Simulation summary

We ran WC on ZrTa$_{2}$Si$_{9}$C$_{12}$ (P31m, trigonal) (remark: doubtful: it includes the strain energy of another functional's geometry) and found that its E$_{mix}$ (ref. TaSi$_{3}$C$_{4}$ and ZrSi$_{3}$C$_{4}$, both P3m1) is -0.980 meV per atom.